Calculated properties

MS-B86bl predicts that Si3C (No. 31) has a volume of 14.9 A^3/atom.